Computed values

Crystal	Case	Functional	Remark	Result
H-terminated Si(001)-(2×1) except at the reaction site	reaction AsH3(g) → AsH2* + H* (dissociative adsorption) at the two atoms of one dimer (bare Ge and bare Ge), 2.36 nm² cell	r2SCAN+rVV10	-	zero-point vibrational energy (ZPVE) correction to the barrier height, measured from the adsorbed state -0.09 eV; ZPE(TS) − ZPE(separated reactants) -0.02 eV; ΔZPE_ads before reaction 0.06 eV; ZPE(product) − ZPE(separated reactants) 0.05 eV
otherwise H-covered Si(001)-2×1 at ε∥ = +1.5%	reaction Cl* + H* → HCl(g) (recombinative desorption) at neighbouring atoms of two dimers in one row (Si-Cl and Si-H), 2.44 nm² cell	r2SCAN+rVV10	-	zero-point correction to the activation barrier -0.08 eV; change in zero-point energy on reaction to the separated products -0.08 eV
Cl-covered Ge(111)	reaction SiH2(g) + Cl* → SiH2Cl* (insertion in a surface bond) at a surface Ge atom, 1.25 nm² cell	r2SCAN+rVV10	other bonds change too; the saddle covers only part of the step	ZPE correction to the activation barrier, measured from the start of the path 0.00 eV
α-cristobalite SiO2(101) with 4.9 single silanols per nm²	reaction Mo(CO)6 → Mo(CO)5* + CO (neutral ligand's displacement), 1.63 nm² cell	r2SCAN+rVV10	-	zero-point vibrational energy (ZPVE) correction to the barrier height, measured from the adsorbed state -0.03 eV; ZPE(TS) − ZPE(separated reactants) -0.01 eV; ΔZPE_ads before reaction 0.01 eV; ΔE$_{ZPE}$ of the overall reaction, from separated reactants to separated products -0.04 eV
β-Si3N4(0001) with 6.0 Si-H and 6.0 NH per nm²	etch step (*N)2(*NH)SiH + HF(g) + H2O(g) → (*N)2(*NH)SiF + H2(g) + H2O(g) (HF replacing H, with H2O as the proton's relay), 1.50 nm² cell	r2SCAN+rVV10	-	ΔZPE of activation from the adsorbed state -0.07 eV; ΔZPE of the transition state relative to the separated reactants 0.13 eV; zero-point correction to the joint adsorption energy of both molecules before they react 0.19 eV; zero-point contribution to the reaction energy with reactants and products both at infinite separation -0.13 eV
otherwise hydrogen-terminated 4H-SiC(0001) surface with steps one bilayer high	reaction B(CH3)3(g) → B(CH3)2* + CH3* (dissociative adsorption; B(CH3)2 goes to the C atom and CH3 to the Si atom) at an atom of a step's edge and a top atom bonded to it (bare C and bare Si), 2.62 nm² cell	r2SCAN+rVV10	-	zero-point vibrational energy (ZPVE) correction to the barrier height, measured from the adsorbed state -0.03 eV; ZPE(TS) − ZPE(separated reactants) -0.03 eV; ΔZPE_ads before reaction 0.00 eV; ZPE(product) − ZPE(separated reactants) 0.02 eV
clean m-HfO$_2$($\bar{1}$11)	ligand transfer O* + TiF4 → O-TiF3* + F*, which hands F to a top Hf atom (originally bonded to 6 O), 1.31 nm² cell	r2SCAN+rVV10	-	ΔZPE of activation from the adsorbed state -0.03 eV; ΔZPE of the transition state relative to the separated reactants 0.04 eV; zero-point energy correction to the pre-reaction adsorption energy 0.07 eV; ZPVE correction to ΔE$_{rxn}$ (product relative to separated reactants) 0.04 eV